Computed values

compound, space group, case, theory, result
Rb2PdF3Br, Amm2, -, PBEsol, Voigt–Reuss–Hill shear modulus 9.38 GPa; VRH-averaged elastic modulus E 24.04 GPa; isotropic Poisson ratio (VRH) 0.282; v_L (polycrystal) 2.655 km s⁻¹; polycrystalline transverse sound velocity 1.463 km s⁻¹; θ_D from elastic constants 172.1 K
Mo3S2Se4, P-3m1, -, rev-vdW-DF2, density of states within about 0.2 eV of the Fermi energy 0.438 states/eV per atom
ReMoS3Te, P3m1, at a pressure of 1.5 GPa, HSE06+D3(BJ), calculated E_g 0.00 eV
In3N2As, I-4m2, -, PBEsol, ρ_calc 6.497 g/cm^3; mean nearest-neighbor separation 2.263 Å; unit-cell edge length a 3.783 Å; lattice parameter c 15.98 Å; mean first-shell distance at the In site 2.205 Å
W2N, P6_3/mmc, +4.5% (10-10) biaxial strain, BEEF-vdW, density of states within about 0.2 eV of the Fermi energy 0.596 states/eV per atom; total energy per atom referenced to zero strain 78.45 meV per atom; average in-plane stress (σ_xx + σ_yy)/2 (tensile > 0) 20.85 GPa
PbSi2CGe2, P3m1, +3% (11-20) biaxial strain, WC, atomic volume 21.7 A^3/atom
Hf4ZnCu, P4/mmm, -, PBEsol, bulk modulus K 124 GPa
Li2RaGeSe4, I-42m, -0.8% (001) biaxial strain, PBEsol, calculated minimum direct band gap 1.305 eV